crystal; symmetry; case; functional; remark; Franck–Condon relaxation energy in charge state +1 after a vertical transition from charge state +2 [eV]
monoclinic hafnium oxide; #14; interstitial silver atom, M_tot = 1 μ_B at q = +2, M_tot = 0 μ_B at q = +1; r2SCAN; such values missed their lab check; 1.37